Calculations on NiSnGe in F-43m with PET-OMat-S (machine-learned potential) yield a volume of 18.2 Å³/atom.